| compound | case | theory | remark | intrinsic activation barrier (referenced to the adsorbed reactants) [eV] | saddle-point energy relative to the separated-reactant asymptote [eV] | backward barrier [eV] | largest energy rise from any state to a later one on the reaction profile (overall barrier) [eV] |
|---|---|---|---|---|---|---|---|
| amorphous SiO$_{2}$ with a surface OH concentration of 4.1 × 10¹⁴ cm⁻² | etch step (*O)2SiF2 + H(g) → (*O)SiHF2 + *O• (H• breaking the Si-O back bond, from the Si side; once the site has reacted with 1 HF), at a site with one Si that starts bonded to F at 1.57, F at 1.58, O at 1.60 and O at 1.61 Å, whose 1.61 Å bond breaks, 1.45 nm² cell | HSE06-D3(BJ)//r2SCAN+rVV10 with a CCSD(T) cluster correction | this method missed its lab check on barriers; a lower path may exist; one patch of a glass that a learned potential made; one site of one small amorphous model; semilocal DFT tends to lower or remove radicals' barriers; the saddle may be that of another motion; the surface is metastable, as it has a lower form | 2.97 | 2.94 | 0.98 | 2.97 |